Simulation summary

formula  space group  theory  result
Fe6In6Y  Immm  r²SCAN  local magnetic moment on Y -0.16 μB
O8Rb3ScTa2  P-3m1  r²SCAN  spin-orbit-corrected cohesive energy E_coh 6.01 eV per atom
Ca3Se2S  Immm  HSE  calculated smallest direct band-gap energy Eg,dir 3.73 eV; calculated band gap with SOC 2.94 eV
C20H10O18Sm2  P-1  r2SCAN+rVV10  elastic constant C44 24.4 GPa; elastic constant C55 24.6 GPa; elastic constant C66 41.4 GPa; elastic constant C14 -6.5 GPa; elastic constant C15 18.3 GPa; elastic constant C16 -4.5 GPa